Calculated properties

## wurtzite BeO in P63mc, F on O's site next to interstitial H, charge -2, Cs symmetry
PBEsol at r2SCAN's lattice results
average distance between the defect H and its 2 neighbouring Be atoms in a supercell of 104 lattice sites sampled at a single k-point: 1.418 angstrom
shortest defect bond length d_F-Be from a single-k-point calculation in the 104-site supercell: 1.473 angstrom